{"compound": "HfWC", "system": "(11-20) film, about 8 Å thick, with Ta for the outermost Hf", "method": "vdW-DF-cx", "density of states within about 0.2 eV of the Fermi level [states/eV per atom]": 0.594}
{"compound": "Y2TaNbO8", "space_group": "No. 71", "method": "AM05", "formation energy [eV/atom]": -3.20}
{"compound": "TaVO5", "space_group": "No. 11", "system": "(010) facet, 7.5 Å thick", "method": "HSEsol", "computed band gap [eV]": 3.15}
{"compound": "rock-salt BaO", "space_group": "Fm-3m", "system": "(110) surface, 7.8 Å film", "experimental value": "BaO (Fm-3m): electron affinity = 0.6 eV (approximate, oxide cathode, photoemission and absorption thresholds)", "method": "PBE", "electron affinity [eV]": 1.13}
{"compound": "AlAs (aluminium arsenide)", "system": "Te incorporated on the As sublattice, 1-in-16 replacement", "method": "PBE", "substitution energy [eV]": 1.25}
{"compound": "PbCdSSe", "space_group": "No. 156", "method": "PET-MAD-S 1.6 (machine-learned potential)", "volume [Å³/atom]": 24.9}
{"compound": "TiSSe", "space_group": "R3m", "method": "PBE+D3(BJ)", "lattice constant a [Å]": 3.376, "lattice constant c [Å]": 17.95, "density [g/cm³]": 4.470, "mean distance to the nearest neighbour [Å]": 2.470, "mean spacing of the layers [Å]": 5.983}
{"compound": "VNbO4", "space_group": "No. 109", "method": "PBE", "remark": "doubtful: it includes the strain energy of another functional's geometry", "formation energy [eV/atom]": -2.47}